Calculated properties

| compound | space group | case | theory | result | experimental value |
|---|---|---|---|---|---|
| WZ InAs | - | (0001) in-plane biaxial strain of +1% | GGA-PBEsol | lattice constant a 4.339 Å; lattice constant c 7.020 Å; density 5.506 g/cm³; mean distance to the nearest neighbour 2.646 Å; shortest distance from As to its first shell of neighbours 2.646 Å; longest distance from As to its first shell of neighbours 2.650 Å | unstrained InAs (sphalerite, F-43m): density 5.66 g/cm³; unstrained InAs (wurtzite, P63mc): a = 4.274 Å |
| Sc2YAlAs4 | Pmmm | at 5 GPa | GGA-PBE | density of states within about 0.2 eV of the Fermi level 0.126 states/eV per atom | - |
| four-layer hexagonal RuBaO3 | - | (0001) in-plane biaxial strain of +3% | GGA-PBEsol | energy relative to the unstrained cell 17.13 meV/atom; mean in-plane stress, positive in tension 6.723 GPa | - |
| SnAg3 | Pm-3m, cubic | - | rSCAN | density of states within about 0.2 eV of the Fermi level 0.277 states/eV per atom; mean Fermi velocity 12.36 10⁵ m/s | - |